First-principles data

| crystal | symmetry | system | method | remark | result |
|---|---|---|---|---|---|
| tetragonal potassium ferrate(V) (K$_{3}$FeO$_{4}$) | I4/mmm, No. 139 | - | HSE06 | - | lattice parameter a 6.234 Å; c-axis lattice parameter 7.371 Å; ρ 2.749 g/cm^3; ⟨d$_{NN}$⟩ 2.163 Å |
| cubic Fe$_{4}$HfPt | F-43m, No. 216 | spins parallel | HSE06 | - | maximum local spin moment 2.770 Bohr magnetons |
| rhombohedral In$_{4}$NSb$_{3}$ | R3m, No. 160 | - | r²SCAN | - | lattice parameter a 4.376 Å; c-axis lattice parameter 43.45 Å; ρ 5.797 g/cm^3; ⟨d$_{NN}$⟩ 2.587 Å; minimum first-shell distance around Sb 2.759 Å; largest Sb–ligand distance in the first coordination shell 2.858 Å |
| rhombohedral CrMg$_{3}$O$_{6}$ | R3, No. 146 | - | TASK | doubtful | average electron effective mass 3.55 m_e |
| rhombohedral BeS$_{7}$Zn$_{6}$ | R3m, No. 160 | - | PBEsol | - | average electron effective mass 0.19 m_e |
| tetragonal Ge$_{2}$Hf$_{2}$Ru | P4/mbm, No. 127 | - | r²SCAN+SOC | - | average DOS within approximately ±0.2 eV of the Fermi level 0.283 states/eV per atom |
| monoclinic ordered Cd$_{0.25}$Hg$_{0.25}$Zn$_{0.5}$Te | Pm, No. 6 | - | CAM-B3LYP | - | calculated electronic band gap 3.7 eV |
| trigonal C$_{2}$CrMo$_{3}$N$_{2}$ | P3m1, No. 156 | - | r²SCAN | - | average DOS within approximately ±0.2 eV of the Fermi level 0.371 states/eV per atom; Voigt–Reuss–Hill shear modulus 247.6 GPa; VRH Young's modulus 604.9 GPa; single-crystal elastic constant C11 633.6 GPa; single-crystal elastic constant C12 177.8 GPa; single-crystal elastic constant C13 211.3 GPa |
| tetragonal HfNiPt$_{2}$ | I4/mmm, No. 139 | - | r²SCAN | - | single-crystal elastic constant C13 186.3 GPa; single-crystal elastic constant C33 340.3 GPa; single-crystal elastic constant C44 111.1 GPa; Hill-averaged Poisson ratio 0.319; longitudinal sound velocity v$_{l}$ (polycrystalline) 4.549 km s⁻¹; isotropic aggregate V$_{S}$ 2.346 km s⁻¹ |
| orthorhombic Co$_{2}$IrNb | Amm2, No. 38 | +2% uniaxial strain along [010] | r²SCAN | - | average DOS within approximately ±0.2 eV of the Fermi level 0.766 states/eV per atom; elastic strain energy 5.611 meV atom⁻¹; applied uniaxial stress (σ > 0 for tension) 6.929 GPa |
| orthorhombic Cd$_{2}$MgSSe$_{2}$ | Imm2, No. 44 | - | B3PW91 | - | calculated E$_{g}$ (direct) 2.450 eV |
| SbBSe | R-3m | +4.5% biaxial strain in the (0001) plane | LDA | - | average DOS within approximately ±0.2 eV of the Fermi level 0.163 states/eV per atom |